Calculations on a (0001) slab of SrB2S4 (R-3) (top layer Sr, then 3 S, from the bulk band edges) with HSE06 hybrid DFT yield an ionization potential of 7.7 eV.